Simulation summary

With r²SCAN+SOC, we obtain for CoAsS(010) in Pmn21 (13.6 Å slab) a work function Φ of 4.65 eV.
With r²SCAN+SOC, we obtain for ScZrRuIr(110) in F-43m (11.4 Å slab) a DOS near EF (about ±0.2 eV) of 0.671 states/eV per atom.
Calculations on Ca5LaN4 in C2/m with vdW-DF3-opt1 yield a DOS near EF (about ±0.2 eV) of 0.236 states/eV per atom.
With DFT-PBEsol, we obtain for Cr2TiHf2N5 in Imm2 a volume of 9.8 A^3/atom.
With DFT-PBEsol, we obtain for Ag2ZnSiO4(100) in I-4 (9.9 Å slab) a conduction band minimum below the vacuum level of 5.67 eV.
Calculations on an Au-for-Pt substitution (next to 6 Te) in mitrofanovite Pt3Te4 in R-3m (1/12 substitution) with DFT-PBEsol yield a DOS near EF (about ±0.4 eV) of 0.368 states/eV per atom.
Calculations on TiIrGe(11-20) in P-6m2 (10.6 Å slab) with r²SCAN+SOC yield a DOS near EF (about ±0.2 eV) of 0.857 states/eV per atom.
With DFT-HSE06, we obtain for a Cl-for-S substitution (site 1 of 2) in Y4CS3 in I4/mmm (1/12 substitution) a DOS near EF (about ±0.4 eV) of 0.268 states/eV per atom.